BeMn3Se4 (Cm)
functional: SevenNet-0+D3(BJ) (machine-learned potential)
remark: doubtful
formation energy per atom: -0.4 eV/atom

Sc3W2Se (Immm, orthorhombic)
functional: r²SCAN
formation energy per atom: 0.2 eV/atom

Lu2AsBi (R-3m)
functional: HSE
formation energy per atom: -1.3 eV/atom

MgZnGa6 (P4/mmm)
functional: r2SCAN+D3(BJ)
remark: doubtful: it includes the strain energy of another functional's geometry
formation energy per atom: 0.0 eV/atom

Y2PdAg (P4/mmm, tetragonal)
functional: r²SCAN
formation energy per atom: -0.6 eV/atom

CdNbIr2 (P4/mmm)
functional: HSE
formation energy per atom: -0.4 eV/atom

ordered GeS0.5Se1.5 (Cm, monoclinic)
functional: PBEsol+D3(BJ)
formation energy per atom: -0.2 eV/atom

Ga3SiCN3 (Pm)
functional: RPA@r2SCAN
formation energy per atom: -0.6 eV/atom